According to HSE06, the Sn_Hf-Ba_Hf complex in m-HfO2 (charge -1, spin 1/2, about C1 symmetry, nucleus: Hf with 8 O at 2.05 to 2.85 Å, 2.14 Å from the atom with the most spin) (remark: the isotropic part lacks core polarization) has an A_iso(¹⁷⁷Hf) of -10.5 MHz and a ¹⁷⁷Hf anisotropic hyperfine parameter b (A∥ = a + 2b) of -0.53 MHz.